With hybrid DFT (HSE06), we obtain for Ti$_{Hf}$–V$_{O}$ in ferroelectric orthorhombic hafnium oxide (global-minimum configuration found for each charge state) (remark: its two charges lie on unlike sites or axes; not checked against measurements) a transition level ε(2+/+) measured from the VBM of 3.35 eV, a rate of change with pressure of E$_{T}$ − E$_{V}$ for the (+2/+1) level of 11 meV/GPa and a pressure coefficient of the (+2/+1) transition level relative to the conduction band, as depth below the CBM of -2 meV/GPa.